First-principles data

Q: What does r²SCAN give for rhombohedral Ta8Ir in R-3?
A: The E_f is -0.21 eV/atom.

Q: What does HSE06 give for TlCdF3 fluoroperovskite in Pm-3m?
A: The E_f is -2.11 eV/atom.

Q: What does r2SCAN+rVV10 give for tetragonal CsSn2BrCl4 in I4/mcm?
A: The E_f is -1.46 eV/atom.

Task: estimate the r²SCAN result for trigonal Ca4Mn in P-3m1.
Answer: E_f 0.19 eV/atom

Task: estimate the r²SCAN result for orthorhombic W3CoB3 in Cmcm.
Answer: E_f -0.42 eV/atom

Q: What does HSE06 give for tetragonal RbNaH2S2 in I4/m?
A: The E_f is -0.79 eV/atom.

Q: What does r²SCAN give for trigonal Co2AlSi2 in P-3m1?
A: The E_f is -0.47 eV/atom.

Q: What does r²SCAN give for hexagonal ThPdGe in P6_3mc?
A: The E_f is -1.00 eV/atom.